Within PBEsol+D3, Cu2InBSe4 (I-4, tetragonal) is found to have an average volume per atom of 20.2 Å^3/atom. Within r²SCAN+rVV10, ScIrPtSn (I-4m2, tetragonal) is found to have an average volume per atom of 16.8 Å^3/atom.